According to r2SCAN, a (001)-oriented orthorhombic Nb3CN2 surface (Immm) (18.8-Å-thick slab) has a specific surface energy of 2.00 J/m^2. According to HSE06, the (110) surface of CaRu2Ga3 (Cmcm) (18.1 Å film) (remark: doubtful: it includes the strain energy of another functional's geometry) has a specific surface energy of 1.44 J/m^2. At the r2SCAN level, the (10-10) surface of Pb6STe5 (P-3m1) (3.9 Å film) shows a specific surface energy of 0.42 J/m^2. At the r²SCAN+SOC level, the (010) surface of Cd4HgSeTe4 (Cm) (4.5 Å film) (remark: doubtful: it includes the strain energy of another functional's geometry) shows a specific surface energy of 0.22 J/m^2. At the HISS+SOC level, a (0001)-oriented trigonal YF3 surface (P-3c1) (6.9-Å-thick slab) (remark: doubtful: it includes the strain energy of another functional's geometry) shows a specific surface energy of 0.58 J/m^2. Experimentally, Y2O3 (cubic, Ia-3) has a mean surface energy of 1.66 J/m² (surface enthalpy). According to r2SCAN, the (10-11) surface of A-type Y2O3 (P-3m1) (5.5 Å film) has a specific surface energy of 1.71 J/m^2. At the PET-OMat-S+D3(BJ) (machine-learned potential) level, a (010)-oriented monoclinic ZnHg2SeTe2 surface (Cm) (4.4-Å-thick slab) shows a specific surface energy of 0.28 J/m^2. At the r2SCAN level, a (10-11)-oriented hexagonal Rh3Ti surface (P63/mmc) (9.5-Å-thick slab) shows a specific surface energy of 2.58 J/m^2. According to WC, a (001)-oriented monoclinic Al2Au8Mg surface (C2/m) (12.4-Å-thick slab) (remark: doubtful: it includes the strain energy of another functional's geometry) has a specific surface energy of 1.43 J/m^2. At the PET-OMat-S (machine-learned potential) level, the (110) surface of Y5PtAu4 (P4/mmm) (10.0 Å film) shows a specific surface energy of 0.84 J/m^2. According to PBEsol, a (110)-oriented tetragonal CoMn4Ti5 surface (P4/mmm) (4.2-Å-thick slab) has a specific surface energy of 2.53 J/m^2. At the HSEsol level, a (100)-oriented tetragonal InCuMg2S4 surface (I-42m) (5.6-Å-thick slab) (remark: doubtful: it includes the strain energy of another functional's geometry) shows a specific surface energy of 1.13 J/m^2.